Calculated properties

crystal & case & theory & remark & result \\
\hline
the gas-phase reaction V(OiPr)4 → V(OiPr)3 + OiPr & - & ωB97M-V//PBE0-D3(BJ) & not checked against measurements & bond dissociation enthalpy, ΔH_298 340.4 kJ/mol; G(products) − G(reactants) at 298 K and 1 bar 275 kJ/mol; G(products) − G(reactants) at 500 K and 1 bar 229 kJ/mol; G(products) − G(reactants) at 700 K and 1 bar 183 kJ/mol \\
single interstitial K atom in a-SiOCN:H with 11% H & Fermi level at the middle of the band gap & HSE06 on r²SCAN geometries & not checked against measurements; the glass is a bond-switching model & energetically favoured charge state 1 e \\
β-Si3N4(0001) with 6.0 NH2 and 6.0 NH per nm² & reaction N-H* + SiH3(NSi2H6) → N-SiH2(NSi2H6)* + H2 (first ligand exchange), 1.50 nm² cell & HSE06-D3(BJ)//r²SCAN+rVV10 & not checked against measurements; includes a rearrangement after desorption & energy of desorption of the gaseous product -0.06 eV \\
pristine Ru(0001) surface & reaction Ru(EtCp)2 → C14H17Ru* + H* (dissociative adsorption), surface supercell of 1.01 nm² & transition-state theory on r²SCAN+rVV10 & this method missed its lab check on barriers; crowded by its periodic images & log10[k(100 °C)/s⁻¹], starting from the adsorbed state 3.0; log10[k(200 °C)/s⁻¹], starting from the adsorbed state 5.0; log10[k(300 °C)/s⁻¹], starting from the adsorbed state 6.4; log10[k(400 °C)/s⁻¹], starting from the adsorbed state 7.4 \\
reaction Al(N(CH3)2)2(CH3)* → Al(N(CH3)2)2* + CH3* on Al-terminated Al3Ti(110) & - & harmonic transition-state theory on optB88-vdW//rev-vdW-DF2 & the same calculation in rev-vdW-DF2 missed its lab check on barriers & log₁₀ of the forward rate constant k$_f$ (s⁻¹) at 200 °C 5.7; log₁₀ of the forward rate constant k$_f$ (s⁻¹) at 300 °C 7.1; log₁₀ of the forward rate constant k$_f$ (s⁻¹) at 400 °C 8.1; log10 of the reverse rate constant in s⁻¹ at 300 °C, per site at unit coverages 8.5; log10 of the reactive sticking coefficient at 300 °C 0.0 \\
amorphous indium zinc oxide with an atomic In:Zn ratio of 1:1 & O atom (bonded to 3 In and 1 Zn; to 4 In and 1 Zn without the defect; 3.78 Å from the defect) at interstitial H (charge -1; as H on metal; nearest metals Zn at 1.7 Å, In at 1.8 Å, Zn at 2.7 Å, Zn at 2.8 Å and Zn at 2.8 Å) & DFT-r2SCAN & not checked against measurements; a learned potential made the glass; usually not the lowest form at this charge; without the cell's charged background, about 0.2 eV higher per unit of positive charge; with the core hole its sign may differ & O 1s binding energy shift in the initial-state approximation, relative to the O mean in the pristine film 0.24 eV; initial-state O 1s core-level binding energy shift relative to the same atom in the defect-free structure -0.08 eV \\
gaseous GeH3Ph & name: phenylgermane & ωB97M-V//ωB97X-D3(BJ) & - & cation relaxation energy (E$_{relaxed}$ − E$_{neutral}$ geometry) -0.18 eV \\
two-atom system of uncharged Li and Ni in free space & energies in the center-of-mass system, collision at zero impact parameter, lowest state found & scalar-relativistic PBE0 & not checked against measurements & internuclear separation at closest approach for E = 1 eV 1.462 Å; internuclear separation at closest approach for E = 3 eV 1.310 Å; internuclear separation at closest approach for E = 10 eV 1.033 Å; internuclear separation at closest approach for E = 30 eV 0.822 Å; internuclear separation at closest approach for E = 100 eV 0.605 Å; internuclear separation at closest approach for E = 300 eV 0.4172 Å \\